First-principles data

interstitial hydrogen in amorphous indium gallium tin oxide (In:Ga:Sn = 1:1:1), per-site values, averaged by DD-PBE0 (remark: a learned potential made the glass; not checked against measurements; leaves out levels buried in the valence band, so may be too shallow; some of its traps are shallow in r2SCAN, and may ionise in a larger cell) → EKS − E_CBM of the filled defect level, charge -1, hydroxyl plus two trapped electrons -1.69 eV
interstitial hydrogen in amorphous indium tin zinc oxide (In:Sn:Zn = 4:1:1), per-site values, averaged by DD-PBE0 (remark: a learned potential made the glass; not checked against measurements; leaves out levels buried in the valence band, so may be too shallow; some of its traps are shallow in r2SCAN, and may ionise in a larger cell) → EKS − E_CBM of the filled defect level, charge -1, hydroxyl plus two trapped electrons -1.21 eV